1. Ba₂PbTe₃ (space group No. 164), +1% equibiaxial strain in (0001): r2SCAN conduction-band effective mass 0.30 m0
2. MgHg₂ZnTe₄ (space group No. 115), uniaxial strain ∥ [001]: +1%: HSE06 conduction-band effective mass 0.08 m0
3. In2O3 (space group Cmc21), -3% biaxial strain in the (001) plane: HSE06 conduction-band effective mass 0.32 m0; vs lab value: unstrained In2O3 (Ia-3): electron mass = 0.3 m_e (density-of-states)
4. C₁₆H₁₂N₈Se₂ (space group No. 2): rVV10 (remark: doubtful) conduction-band effective mass 6.34 m0